Simulation summary

Task: estimate the DFT-PBEsol result for In6PAs3Sb2 (P3m1) (remark: metallic, and in good metals electrons carry most of the heat; the lattice part leaves out scattering by electrons, so may be too high).
Answer: lowest zone-centre optic mode frequency (negative when imaginary) 24.13 cm-1, κ$_{l}$,avg (300 K) 8.461 W m-1 K-1, in-plane (⊥ c) lattice thermal conductivity at room temperature 9.355 W m-1 K-1 and mean κ$_{lat}$ of the monoisotopic crystal at room temperature 8.483 W m-1 K-1